DFT results

At the r2SCAN level, trigonal BiHgNZr2 in P3m1, No. 156 shows a mean atomic volume of 20.5 Å^3/atom. According to r2SCAN, CuNbMoS4 in Pm has a mean atomic volume of 17.6 Å^3/atom.